Compound	System	Functional	Remark	Result
N dangling bond (backed by three Ga) with added H near the interface of SiO2 on the polar faces of Al0.25Ga0.75N	1.1 Å deep in Al0.25Ga0.75N, interface 2, N-face (000-1) Al0.25Ga0.75N/SiO2	r2SCAN	one site in one model; a lower structure may be missing; not checked against measurements	binding energy of H relative to a free H atom (positive if bound), charge state 0 before and after binding 4.57 eV; E_bind(H) (relative to the isolated atom, ε_F at the VBM of Al0.25Ga0.75N, positive if exothermic) 4.57 eV; E_bind(H) (isolated-atom reference, exothermic positive, E_F at midgap of Al0.25Ga0.75N) 4.57 eV; energy cost of removing the bound H as a free atom with E_F at the conduction band edge of Al0.25Ga0.75N 3.16 eV
O-deficient site (V_O) with added H close to the a-Al2O3/a-In3GaZn2O8 interface	0.4 Å deep in a-Al2O3, measured from interface 1	HISS	one site in one model; not checked against measurements	binding energy of H relative to a free H atom (positive if bound), charge state +1 before and after binding 3.88 eV
substitutional nitrogen on the oxygen site with additional hydrogen in the vicinity of the amorphous Al2O3/bixbyite In2O3(001) interface	7.2 Å past interface 1 into the bixbyite In2O3	HSE06	one site in one model; the passivant doesn't stay bonded at the defect; not checked against measurements	binding energy of H relative to a free H atom (positive if bound), charge state +2 before and after binding 3.22 eV; binding energy of H relative to a free H atom (positive if bound), charge state +1 before and after binding 3.73 eV
Si dangling bond (backed by three O) with added H near the interface of SiO2 on Si(111)	4.8 Å deep in a-SiO2, measured from interface 2	r2SCAN	one site in one model; a lower structure may be missing; the same calculation in HSE06 missed its lab check	binding energy of H relative to a free H atom (positive if bound), charge state 0 before and after binding 4.29 eV; binding energy relative to an isolated H atom with the Fermi level at the Si valence band maximum (positive = bound) 4.29 eV; energy gained on binding a free hydrogen atom when the Fermi level lies at silicon mid-gap 4.29 eV; energy gained on binding a free hydrogen atom when the Fermi level lies at the conduction band minimum of silicon 4.29 eV
nitrogen on oxygen's site with extra hydrogen near the interface of amorphous SiO2 on amorphous InGaZnO4, model 2	1.8 Å deep in a-SiO2, measured from interface 1	HISS	one site in one model; the passivant doesn't stay bonded at the defect; not checked against measurements	binding energy of H relative to a free H atom (positive if bound), charge state +2 before and after binding 4.42 eV; binding energy of H relative to a free H atom (positive if bound), charge state +1 before and after binding 4.39 eV; detachment energy of hydrogen as a free atom when the Fermi level lies at the valence band edge of amorphous InGaZnO4 5.49 eV
O vacancy with added H near the interface of SiO2 on 4H-SiC(11-20)	0.6 Å deep in a-SiO2, measured from interface 1	HSE06	one site in one model; the passivant doesn't stay bonded at the defect; not checked against measurements	binding energy of H relative to a free H atom (positive if bound), charge state +2 before and after binding 2.73 eV; binding energy of H relative to a free H atom (positive if bound), charge state +1 before and after binding 3.50 eV; binding energy of H relative to a free H atom (positive if bound), charge state 0 before and after binding 1.91 eV; E_b(H) (free-atom reference, E_F = E_V of 4H-SiC, positive if bound) 3.50 eV; E_bind(H) (isolated-atom reference, exothermic positive, E_F at midgap of 4H-SiC) 2.06 eV; H binding energy relative to the gas-phase atom (positive when bound, electron chemical potential at the 4H-SiC CBM) 3.39 eV
O-deficient site (V_O) with added H close to the a-HfO2/a-InGa3Zn2O8 interface	0.7 Å deep in a-InGa3Zn2O8, measured from interface 1	r2SCAN	one site in one model; includes a wider rearrangement of the stack; the passivant doesn't stay bonded at the defect; not checked against measurements	binding energy of H relative to a free H atom (positive if bound), charge state +1 before and after binding 3.44 eV
O-deficient site (V_O) with added H close to the a-Al2O3/a-InGa3Zn2O8 interface	0.7 Å deep in a-Al2O3, measured from interface 1	HISS	one site in one model; includes a wider rearrangement of the stack; not checked against measurements	binding energy of H relative to a free H atom (positive if bound), charge state +1 before and after binding 4.31 eV
Si dangling bond (backed by three N) with added H near the interface of SiO2 on Si3N4 (model 2)	5.4 Å deep in a-Si3N4, measured from interface 1	r2SCAN	one site in one model; a lower structure may be missing; not checked against measurements	binding energy of H relative to a free H atom (positive if bound), charge state 0 before and after binding 3.66 eV; detachment energy of hydrogen as a free atom when the Fermi level lies at the valence band edge of amorphous Si3N4 2.62 eV
O on As's site with added H near the interface of Al2O3 on As-terminated In0.5Ga0.5As(001)	top interface Al2O3/In0.5Ga0.5As(001) with As termination, no. 1, 4.4 Å on the In0.5Ga0.5As side	HISS	one site in one model; not checked against measurements	binding energy of H relative to a free H atom (positive if bound), charge state +1 before and after binding 2.62 eV; binding energy of H relative to a free H atom (positive if bound), charge state 0 before and after binding 3.00 eV; E_bind(H) (isolated-atom reference, exothermic positive, E_F at midgap of In0.5Ga0.5As) 2.63 eV
O-deficient site (V_O) with added H close to the a-Al2O3/a-SiO2 interface	1.2 Å deep in a-Al2O3, measured from interface 1	HISS	one site in one model; a nearby site is lower; a lower state of another sort isn't counted; includes a wider rearrangement of the stack; a lower structure may be missing; the passivant doesn't stay bonded at the defect; its depth differs with its charge; not checked against measurements	binding energy of H relative to a free H atom (positive if bound), charge state +2 before and after binding 0.71 eV
O-deficient site (V_O) with added H close to the a-Al2O3/a-InGaZnO4 interface	2.4 Å deep in a-InGaZnO4, measured from interface 1	HISS	one site in one model; not checked against measurements	binding energy of H relative to a free H atom (positive if bound), charge state +1 before and after binding 3.72 eV; energy gain on capture of a free H atom (positive if bound), Fermi level at the a-InGaZnO4 conduction band minimum 3.09 eV
O vacancy with added H near the interface of amorphous HfO2 on monolayer WSe2	2.0 Å deep in a-HfO2, measured from interface 1	HSE06+D3(BJ)	one site in one model; not checked against measurements	binding energy of H relative to a free H atom (positive if bound), charge state +1 before and after binding 3.81 eV
N dangling bond (backed by three Ga) with added H near the interface of Si3N4 on the polar faces of Al0.25Ga0.75N	1.0 Å deep in Al0.25Ga0.75N, interface 2, N-face (000-1) Al0.25Ga0.75N/Si3N4	HSE06	one site in one model; a lower structure may be missing; not checked against measurements	binding energy of H relative to a free H atom (positive if bound), charge state 0 before and after binding 4.73 eV; E_bind(H) (relative to the isolated atom, ε_F at the VBM of Al0.25Ga0.75N, positive if exothermic) 4.73 eV; E_bind(H) (isolated-atom reference, exothermic positive, E_F at midgap of Al0.25Ga0.75N) 4.46 eV; energy cost of removing the bound H as a free atom with E_F at the conduction band edge of Al0.25Ga0.75N 2.60 eV
Al_Zn + H near the interface of amorphous HfO2 on amorphous InGaZn4O7	6.8 Å deep in a-InGaZn4O7, measured from interface 1	HSE06	one site in one model; not checked against measurements	detachment energy of hydrogen as a free atom when the Fermi level lies at the valence band edge of amorphous InGaZn4O7 4.71 eV; binding energy of H relative to a free H atom (positive if bound), Fermi level at midgap of amorphous InGaZn4O7 3.47 eV; energy gain on capture of a free H atom (positive if bound), Fermi level at the a-InGaZn4O7 conduction band minimum 2.24 eV
Mg on In's site with added H near the interface of amorphous HfO2 on amorphous In2O3	3.0 Å into the amorphous In2O3 from interface 1	HSE06	one site in one model; not checked against measurements	binding energy of H relative to a free H atom (positive if bound), charge state 0 before and after binding 5.35 eV; energy gain on capture of a free H atom (positive if bound), Fermi level at the a-In2O3 conduction band minimum 4.14 eV
Si dangling bond (backed by two Si and one O) with added H near the interface of HfO2/nitrided SiO2 on Si(001)	d = 0.4 Å into Si, interface 4: lower Si(001)/SiO2	HSE06	one site in one model; a lower structure may be missing; this method missed its lab check	binding energy of H relative to a free H atom (positive if bound), charge state 0 before and after binding 3.65 eV; binding energy relative to an isolated H atom with the Fermi level at the Si valence band maximum (positive = bound) 3.41 eV; energy gained on binding a free hydrogen atom when the Fermi level lies at silicon mid-gap 3.65 eV; energy gained on binding a free hydrogen atom when the Fermi level lies at the conduction band minimum of silicon 3.61 eV
Al on Ga's site with added H near the interface of amorphous HfO2 on amorphous InGaZnO4	6.4 Å into the amorphous InGaZnO4 from interface 1	HISS	one site in one model; not checked against measurements	detachment energy of hydrogen as a free atom when the Fermi level lies at the valence band edge of amorphous InGaZnO4 6.06 eV; binding energy of H relative to a free H atom (positive if bound), Fermi level at midgap of amorphous InGaZnO4 4.28 eV; energy gain on capture of a free H atom (positive if bound), Fermi level at the a-InGaZnO4 conduction band minimum 2.51 eV
Si_Zn + H near the interface of amorphous Al2O3 on amorphous InGaZn4O7	2.6 Å deep in a-InGaZn4O7, measured from interface 1	HISS	one site in one model; not checked against measurements	binding energy of H relative to a free H atom (positive if bound), charge state +2 before and after binding 1.91 eV; energy gain on capture of a free H atom (positive if bound), Fermi level at the a-InGaZn4O7 conduction band minimum 2.89 eV
O-deficient site (V_O) with added H close to the a-HfO2/a-In3GaZn2O8 interface	0.5 Å deep in a-In3GaZn2O8, measured from interface 2	HISS	one site in one model; not checked against measurements	binding energy of H relative to a free H atom (positive if bound), charge state +1 before and after binding 3.41 eV
C on Si's site with added H near the interface of HfO2/SiO2 on Si0.75Ge0.25(001) strained to Si	3.1 Å inside Si0.75Ge0.25 from interface 1, the top Si0.75Ge0.25 (001) surface capped by SiO2	HISS	one site in one model; not checked against measurements	binding energy of H relative to a free H atom (positive if bound), charge state 0 before and after binding 2.19 eV; E_bind(H) (relative to the isolated atom, ε_F at the VBM of Si0.75Ge0.25, positive if exothermic) 2.19 eV; E_bind(H) (isolated-atom reference, exothermic positive, E_F at midgap of Si0.75Ge0.25) 2.19 eV; energy cost of removing the bound H as a free atom with E_F at the conduction band edge of Si0.75Ge0.25 2.37 eV
Ge dangling bond (backed by two Si and one Ge) with added H near the interface of SiO2 on relaxed Si0.25Ge0.75(001)	depth in Si0.25Ge0.75 = 1.4 Å, relative to interface 1	HSE06	one site in one model; a lower structure may be missing; this method missed its lab check	binding energy of H relative to a free H atom (positive if bound), charge state 0 before and after binding 3.06 eV; E_bind(H) (relative to the isolated atom, ε_F at the VBM of Si0.25Ge0.75, positive if exothermic) 3.06 eV; E_bind(H) (isolated-atom reference, exothermic positive, E_F at midgap of Si0.25Ge0.75) 3.06 eV; energy cost of removing the bound H as a free atom with E_F at the conduction band edge of Si0.25Ge0.75 2.74 eV
O-deficient site (V_O) with added H close to the a-HfO2/a-SiO2 interface	1.2 Å deep in a-HfO2, measured from interface 1	HISS	one site in one model; a nearby site is lower; a lower state of another sort isn't counted; a lower structure may be missing; the passivant doesn't stay bonded at the defect; not checked against measurements	binding energy of H relative to a free H atom (positive if bound), charge state +2 before and after binding 1.28 eV